First-principles data

cubic BN (F-43m, cubic), N-on-B antisite (N_B), q = -1, S = 1/2, approximate Cs symmetry by PBEsol on HSE06 geometries => sum of B atomic spin populations 0.06 electrons, sum of N atomic spin populations 0.94 electrons